Computed values

- hydroxylated monoclinic HfO2(001) surface carrying 7.6 bridging OH per nm², ordered monolayer of the silanetriol C10H7F17O3Si (O-H* + R-Si(OH)3 → O-Si(OH)2R* + H2O, R = 1H,1H,2H,2H-perfluorodecyl): BEEF-vdW on rev-vdW-DF2 geometries (remark: this kind of calculation missed its lab check; the silanes aren't cross-linked) coverage Γ with the lowest energy per adsorbed molecule (2.53 or 3.79) 3.79 molecules/nm²
- adsorbate-free Ni(111) surface, ordered monolayer of the thiol C11H24S (R-SH → RS* + ½ H2, R = undecyl): optB88-vdW on rev-vdW-DF2 geometries (remark: this kind of calculation missed its lab check) most stable coverage by energy per molecule (among 3.85, 4.81 and 5.5) 5.50 molecules/nm²
- pristine (-111) facet of monoclinic-phase ZrO2, ordered monolayer of the carboxylic acid C12H24O3 (R-COOH → RCOO* + H*, R = 11-hydroxyundecyl, H* on a surface anion): r2SCAN+rVV10 on rev-vdW-DF2 geometries (remark: this kind of calculation missed its lab check) coverage Γ with the lowest energy per adsorbed molecule (2.25 or 4.51) 2.25 molecules/nm²
- bare α-Al2O3(1-102), ordered monolayer of the amine C6H7N (R-NH2 → RNH2*, R = phenyl): optB88-vdW on rev-vdW-DF2 geometries (remark: this kind of calculation missed its lab check) coverage Γ with the lowest energy per adsorbed molecule (2.74 or 4.11) 2.74 molecules/nm²